Calculated properties

We ran r2SCAN meta-GGA on trigonal Ge₇S₃(0001) surface [No. 147] and found that its work function is 6.03 eV. When orthorhombic HfTa₃Si₂(112) surface [No. 65] is calculated with r2SCAN meta-GGA, the work function is 4.02 eV. We ran r2SCAN meta-GGA on monoclinic SmRu₂Si₂(103) surface [No. 11] and found that its work function is 4.06 eV. We ran r²SCAN+rVV10 on tetragonal Ru₂ZnSn(101) surface [No. 123] and found that its work function is 4.34 eV. We ran r2SCAN meta-GGA on the (110) surface of Hf2OsTl [P4/mmm] and found that its work function is 4.13 eV. When orthorhombic LaCu₄Al(100) surface [No. 65] is calculated with r2SCAN meta-GGA, the work function is 3.70 eV. We ran r2SCAN meta-GGA on the (110) surface of Er3WN3 [P4/nmm] and found that its work function is 2.96 eV. When monoclinic NiPt₃Si₄(001) surface [No. 11] (no spin) is calculated with r2SCAN meta-GGA, the work function is 4.95 eV. We ran DFT (PBEsol) on hexagonal V₃IrAl₂(202̄1) surface [No. 191] and found that its work function is 4.63 eV. We ran r2SCAN meta-GGA on tetragonal TiCoGa₄Ge(100) surface [No. 123] (no spin) and found that its work function is 4.44 eV. We ran r²SCAN+rVV10 on rhombohedral Pt₂Ga₃(0001) surface [No. 166] and found that its work function is 4.59 eV. When monoclinic Zr₅O₂(510) surface [No. 15] is calculated with r2SCAN meta-GGA, the work function is 3.68 eV.